a learned potential, on slabs that it relaxed and DFT didn't predicts that AlTa₃C₂ (P6₃/mmc, hexagonal) (face: (0 0 1)) has an area-weighted surface energy of the Wulff shape (MLIP-relaxed slabs, no DFT relaxation) of 2.78 J m-2, a relative area of the predominant {hkl} family on the equilibrium crystal shape (ECS), from MLIP-optimized slabs without DFT reoptimization of 40 %, an equilibrium morphology flatness from MLFF-optimised slabs without DFT re-optimisation of 1, a Wulff shape elongation (MLIP-relaxed slabs, no DFT relaxation) of 1.11, a Wulff shape sphericity (MLIP-relaxed slabs, no DFT relaxation) of 0.93 and a proportion of the equilibrium habit covered by {001} faces, based on MLP-relaxed slabs without DFT re-relaxation of 18 %. a learned potential, on slabs that it relaxed and DFT didn't predicts that Ga₄Pt₂La (I4/mmm, tetragonal) (face: (0 0 1)) has an area-weighted surface energy of the Wulff shape (MLIP-relaxed slabs, no DFT relaxation) of 1.01 J m-2, a relative area of the predominant {hkl} family on the equilibrium crystal shape (ECS), from MLIP-optimized slabs without DFT reoptimization of 36 %, an equilibrium morphology flatness from MLFF-optimised slabs without DFT re-optimisation of 1.33, a Wulff shape elongation (MLIP-relaxed slabs, no DFT relaxation) of 1, a Wulff shape sphericity (MLIP-relaxed slabs, no DFT relaxation) of 0.93 and a proportion of the equilibrium habit covered by {001} faces, based on MLP-relaxed slabs without DFT re-relaxation of 28 %. a learned potential, on slabs that it relaxed and DFT didn't predicts that Sn₅In₁₂Te₁₂ (I-43m, cubic) has an area-weighted surface energy of the Wulff shape (MLIP-relaxed slabs, no DFT relaxation) of 0.56 J m-2, a relative area of the predominant {hkl} family on the equilibrium crystal shape (ECS), from MLIP-optimized slabs without DFT reoptimization of 58 %, an equilibrium morphology flatness from MLFF-optimised slabs without DFT re-optimisation of 1, a Wulff shape elongation (MLIP-relaxed slabs, no DFT relaxation) of 1 and a Wulff shape sphericity (MLIP-relaxed slabs, no DFT relaxation) of 0.98. a learned potential, on slabs that it relaxed and DFT didn't gives Fe₂ZnO₄ (P2₁/m, monoclinic) an area-weighted surface energy of the Wulff shape (MLIP-relaxed slabs, no DFT relaxation) of 0.94 J m-2, a relative area of the predominant {hkl} family on the equilibrium crystal shape (ECS), from MLIP-optimized slabs without DFT reoptimization of 29 %, an equilibrium morphology flatness from MLFF-optimised slabs without DFT re-optimisation of 1.43, a Wulff shape elongation (MLIP-relaxed slabs, no DFT relaxation) of 1.33 and a Wulff shape sphericity (MLIP-relaxed slabs, no DFT relaxation) of 0.87. a learned potential, on slabs that it relaxed and DFT didn't gives Ba3Mo2O7 (I4/mmm) an area-weighted surface energy of the Wulff shape (MLIP-relaxed slabs, no DFT relaxation) of 1.03 J m-2, a relative area of the predominant {hkl} family on the equilibrium crystal shape (ECS), from MLIP-optimized slabs without DFT reoptimization of 50 %, an equilibrium morphology flatness from MLFF-optimised slabs without DFT re-optimisation of 1.88, a Wulff shape elongation (MLIP-relaxed slabs, no DFT relaxation) of 1 and a Wulff shape sphericity (MLIP-relaxed slabs, no DFT relaxation) of 0.84. a learned potential, on slabs that it relaxed and DFT didn't predicts that Na3Ba4SiO (I4/mcm) (face: (0 0 1)) has an area-weighted surface energy of the Wulff shape (MLIP-relaxed slabs, no DFT relaxation) of 0.25 J m-2, a relative area of the predominant {hkl} family on the equilibrium crystal shape (ECS), from MLIP-optimized slabs without DFT reoptimization of 56 %, an equilibrium morphology flatness from MLFF-optimised slabs without DFT re-optimisation of 1.23, a Wulff shape elongation (MLIP-relaxed slabs, no DFT relaxation) of 1, a Wulff shape sphericity (MLIP-relaxed slabs, no DFT relaxation) of 0.92 and a proportion of the equilibrium habit covered by {001} faces, based on MLP-relaxed slabs without DFT re-relaxation of 22 %. a learned potential, on slabs that it relaxed and DFT didn't gives ordered Sn₀.₅Ge₀.₅Te (Pmc2₁, orthorhombic) an area-weighted surface energy of the Wulff shape (MLIP-relaxed slabs, no DFT relaxation) of 0.37 J m-2, a relative area of the predominant {hkl} family on the equilibrium crystal shape (ECS), from MLIP-optimized slabs without DFT reoptimization of 48 %, an equilibrium morphology flatness from MLFF-optimised slabs without DFT re-optimisation of 1.06, a Wulff shape elongation (MLIP-relaxed slabs, no DFT relaxation) of 1.15 and a Wulff shape sphericity (MLIP-relaxed slabs, no DFT relaxation) of 0.87. a learned potential, on slabs that it relaxed and DFT didn't predicts that BiBaO₃ (P2₁/c, monoclinic) has an area-weighted surface energy of the Wulff shape (MLIP-relaxed slabs, no DFT relaxation) of 0.59 J m-2, a relative area of the predominant {hkl} family on the equilibrium crystal shape (ECS), from MLIP-optimized slabs without DFT reoptimization of 29 %, an equilibrium morphology flatness from MLFF-optimised slabs without DFT re-optimisation of 1.21, a Wulff shape elongation (MLIP-relaxed slabs, no DFT relaxation) of 1.01 and a Wulff shape sphericity (MLIP-relaxed slabs, no DFT relaxation) of 0.90. a learned potential, on slabs that it relaxed and DFT didn't gives Bi₂Nb₁₃K (P4/nmm, tetragonal) an area-weighted surface energy of the Wulff shape (MLIP-relaxed slabs, no DFT relaxation) of 0.34 J m-2, a relative area of the predominant {hkl} family on the equilibrium crystal shape (ECS), from MLIP-optimized slabs without DFT reoptimization of 86 %, an equilibrium morphology flatness from MLFF-optimised slabs without DFT re-optimisation of 11.19, a Wulff shape elongation (MLIP-relaxed slabs, no DFT relaxation) of 1 and a Wulff shape sphericity (MLIP-relaxed slabs, no DFT relaxation) of 0.41. a learned potential, on slabs that it relaxed and DFT didn't predicts that In₅Pd₃RbCs₂ (P-3m1, trigonal) has an area-weighted surface energy of the Wulff shape (MLIP-relaxed slabs, no DFT relaxation) of 0.15 J m-2, a relative area of the predominant {hkl} family on the equilibrium crystal shape (ECS), from MLIP-optimized slabs without DFT reoptimization of 81 %, an equilibrium morphology flatness from MLFF-optimised slabs without DFT re-optimisation of 7.56, a Wulff shape elongation (MLIP-relaxed slabs, no DFT relaxation) of 1 and a Wulff shape sphericity (MLIP-relaxed slabs, no DFT relaxation) of 0.50. a learned potential, on slabs that it relaxed and DFT didn't gives Zr₂Gd₂O₇ (Fd-3m, cubic) an area-weighted surface energy of the Wulff shape (MLIP-relaxed slabs, no DFT relaxation) of 1.44 J m-2, a relative area of the predominant {hkl} family on the equilibrium crystal shape (ECS), from MLIP-optimized slabs without DFT reoptimization of 95 %, an equilibrium morphology flatness from MLFF-optimised slabs without DFT re-optimisation of 1, a Wulff shape elongation (MLIP-relaxed slabs, no DFT relaxation) of 1 and a Wulff shape sphericity (MLIP-relaxed slabs, no DFT relaxation) of 0.94. a learned potential, on slabs that it relaxed and DFT didn't predicts that SrRu8O20 (P-421m) has an area-weighted surface energy of the Wulff shape (MLIP-relaxed slabs, no DFT relaxation) of 1.00 J m-2, a relative area of the predominant {hkl} family on the equilibrium crystal shape (ECS), from MLIP-optimized slabs without DFT reoptimization of 36 %, an equilibrium morphology flatness from MLFF-optimised slabs without DFT re-optimisation of 1, a Wulff shape elongation (MLIP-relaxed slabs, no DFT relaxation) of 1.63 and a Wulff shape sphericity (MLIP-relaxed slabs, no DFT relaxation) of 0.92.